Calculated properties

- FeCo8 (space group I4/mmm), (100) surface, 11.1 Å film: DFT (PBEsol) surface energy 3.0 J/m2
- monoclinic GaNaAs(001) surface (space group C2/m), 7.1 Å thick layer: DFT (PBEsol) surface energy 0.2 J/m2
- monoclinic PtBa6As2(010) surface (space group C2/m), 9.2 Å thick layer: r2SCAN meta-GGA (remark: doubtful: it includes the strain energy of another functional's geometry) surface energy 0.5 J/m2
- tetragonal InCo2Nb2(100) surface (space group P4/mbm), 10.5 Å thick layer: DFT-LDA (remark: doubtful: it includes the strain energy of another functional's geometry) surface energy 2.4 J/m2
- monoclinic Pt10GeSi4(100) surface (space group C2/m), 10.2 Å thick layer: SevenNet-l3i5 (machine-learned potential) surface energy 1.2 J/m2
- monoclinic Cd3O2S(010) surface (space group Cc), 17.0 Å thick layer: DFT (PBEsol) surface energy 0.6 J/m2
- orthorhombic AlAg2Sc2(110) surface (space group Cmmm), 12.6 Å thick layer: vdW-DF3-opt1 (remark: doubtful: it includes the strain energy of another functional's geometry) surface energy 1.6 J/m2
- monoclinic PtSbAs(100) surface (space group P2_1/c), 12.5 Å thick layer: HSE06 hybrid DFT (remark: doubtful: it includes the strain energy of another functional's geometry) surface energy 0.9 J/m2
- orthorhombic HgCu2SiSe2Te2(110) surface (space group Fmm2), 8.9 Å thick layer: DFT (PBEsol) surface energy 0.5 J/m2
- trigonal NiCo5Fe6(10-10) surface (space group P-3m1), 3.4 Å thick layer: DFT (PBEsol) surface energy 2.8 J/m2
- Nb2W2Mo3 (space group C2/m), (001) surface, 21.1 Å film: PET-MAD-S 1.6 (machine-learned potential) surface energy 3.5 J/m2
- monoclinic Ga6Ag5Mg(010) surface (space group C2/m), 8.8 Å thick layer: DFT (PBEsol) surface energy 0.8 J/m2
- monoclinic Zr2Hf2N3(001) surface (space group C2/m), 10.8 Å thick layer: HSE12s+SOC (remark: doubtful: it includes the strain energy of another functional's geometry) surface energy 2.0 J/m2
- tetragonal PtRu3GeSi3(110) surface (space group P4mm), 6.3 Å thick layer: r2SCAN+SOC (remark: doubtful: it includes the strain energy of another functional's geometry) surface energy 1.0 J/m2
- tetragonal Sn3InSe4(110) surface (space group P4/mmm), 11.8 Å thick layer: DFT-LDA (remark: doubtful: it includes the strain energy of another functional's geometry) surface energy 0.3 J/m2
- Sc3SiTe2 (space group C2/m), (010) surface, 6.0 Å film: HSE12 (remark: doubtful: it includes the strain energy of another functional's geometry) surface energy 1.5 J/m2